Simulation summary

At the SCAN level, neutral H at an interstitial site in rock-salt PbTe (32-atom supercell, Te-rich conditions) (remark: doubtful: it includes the strain energy of another functional's geometry) shows a formation energy of 1.7 eV. At the LDA level, a neutral Na vacancy in NaLiTa₂O₆ (space group R3) (40 atoms per supercell, pure elements as reference) (remark: doubtful: it includes the strain energy of another functional's geometry) shows a formation energy of 5.6 eV.